Computed values

With HSE06-D3(BJ)//r2SCAN+rVV10, we obtain for the reaction O-H* + O-SbCl2* → (O)2SbCl* + HCl (later ligand exchange; following O-H* + SbCl3 → O-SbCl2* + HCl; the grafted Sb is bonded to one O of the surface) on amorphous SiO2 surface with an OH density of 4.1 nm⁻² (1.45 nm² supercell) (remark: r2SCAN+rVV10 missed its lab check on barriers; one patch of a glass that a learned potential made) a forward activation energy, maximum minimum-to-transition-state rise of 0.93 eV and a reverse activation energy, taken as the largest rise from a minimum to a saddle point of 0.52 eV.